DFT results

r²SCAN+rVV10 predicts that an N atom (in C4H12N2Si; bonded to 2 C and Si; accepting an H bond from N; one of 2 alike) of the adsorbed product of the step N-SiH(NMe2)2* + H → N-Si(NMe2)2* + H2 (earlier: SiH(NMe2)3 binds at N-H and loses NMe2 as HNMe2) on β-Si3N4(0001) with 6.0 NH2 and 6.0 NH per nm² (coverage 0.67 per nm²) (remark: the product may have lower forms) has a bond length N-C of 1.45 Å, a bond length N-Si of 1.73 Å, a hydrogen-bond length from H to its acceptor (accepted from N) of 2.26 Å and a height above the adsorbate-free surface's top heavy atom of 2.3 Å.